compound & space group & functional & result \\
\hline
Sr2SnSeS3 & Ama2 & r2SCAN+rVV10 & density 3.99 g/cm³; energy above the convex hull of competing phases 24 meV per atom; cohesive energy 4.37 eV atom⁻¹ \\
KICl2 (potassium dichloroiodate) & Pbca & r2SCAN+rVV10 & density 3.11 g/cm³; cohesive energy 2.53 eV atom⁻¹ \\
V6CoGa4 & P4/mmm & DFT-LDA & density 7.29 g/cm³; electronic DOS g(EF) 0.77 per eV per atom \\
Ag3YCl6 & R-3 & r2SCAN meta-GGA & density 4.13 g/cm³; energy above the convex hull of competing phases 10 meV per atom; cohesive energy 3.48 eV atom⁻¹ \\
PbTaS2 & P63/mmc & r2SCAN meta-GGA & density 8.58 g/cm³; energy above the convex hull of competing phases -19 meV per atom; cohesive energy 5.18 eV atom⁻¹; electronic DOS g(EF) 0.30 per eV per atom \\
Ca2MgTl3 & P4/mmm & DFT (PBE) & density 7.09 g/cm³; energy above the convex hull of competing phases 28 meV per atom; cohesive energy 2.20 eV atom⁻¹; electronic DOS g(EF) 0.48 per eV per atom \\
Rb2UO2Cl4 & C2/m & r2SCAN meta-GGA & density 4.00 g/cm³; energy above the convex hull of competing phases -72 meV per atom; cohesive energy 4.50 eV atom⁻¹ \\
CrP4 & C2/c & DFT (PBEsol) & density 4.04 g/cm³; electronic DOS g(EF) 0.13 per eV per atom \\